non-crystalline W₆₀Si₁₅C₂₅, prepared by the melt-quenching technique by PBEsol (remark: a learned potential made the glass) => shortest Si–Si nearest-neighbor distance 2.31 Å, Si–C distance of closest approach 1.92 Å, Si–W distance of closest approach 2.36 Å, shortest C–C nearest-neighbor distance 2.49 Å, C–W distance of closest approach 1.98 Å, shortest W–W nearest-neighbor distance 2.53 Å
YSi (Cmcm), Y randomly substituted for Si, 12% of Si sites, equivalent to 6.2 per 100 total lattice sites by PBEsol => minimum Si–Si nearest-neighbor distance 2.39 Å, closest Si···Y contact 2.71 Å, minimum Y–Y nearest-neighbor distance 2.82 Å